Computed values

compound	space group	system	method	remark	magnetic moment [μ_B/atom]
rhombohedral AgErS2	#166	cell parameters taken from KErS2	r²SCAN	doubtful: the cell isn't fully relaxed	0.75
trigonal ZrVI6	#162	P = 2 GPa	HSE06+D3(BJ)	not the ground state	0.38